Simulation summary

Formula  Space group  Method  Bulk modulus [GPa]
MgZn  Pmma  DFT-PBEsol  67